Simulation summary

Crystal & Method & Remark & Result \\
\hline
B:H glass (68 at.% B and 32 at.% H, mass density 1.469 g cm⁻³) & r2SCAN+rVV10 & a learned potential made the glass & cv (harmonic, 100 K) 0.221 J/g·K; cv (harmonic, 150 K) 0.459 J/g·K; cv (harmonic, 200 K) 0.754 J/g·K; cv (harmonic, 250 K) 1.06 J/g·K; cv (harmonic, 300 K) 1.34 J/g·K; cv (harmonic, 400 K) 1.79 J/g·K \\
Ta–Sr–O glass (20.9 at.% Ta, 13.4 at.% Sr and 65.7 at.% O) & r2SCAN+rVV10 & a learned potential made the glass & average O Born effective charge Z* -2.20 e; average Sr Born effective charge Z* 2.65 e; average Ta Born effective charge Z* 5.21 e \\
Sn–Zn–In–O glass (22 at.% Sn, 11.4 at.% Zn, 4.5 at.% In and 62.1 at.% O) & r2SCAN+rVV10 & a learned potential made the glass & gravimetric density 6.435 g/cm3; modulus of elasticity 115.904 GPa; average cation CN 5.382; average nearest-neighbor bond length 2.064 Å; ΔEf -1.720 eV per atom \\
Al–Si–B–O–N glass (33.7 at.% Al, 5.1 at.% Si, 3.4 at.% B, 42.3 at.% O and 15.6 at.% N) & r2SCAN+rVV10 & a learned potential made the glass & average Al Born effective charge Z* 2.74 e; average B Born effective charge Z* 2.02 e; average N Born effective charge Z* -2.19 e; average O Born effective charge Z* -1.91 e; average Si Born effective charge Z* 3.05 e \\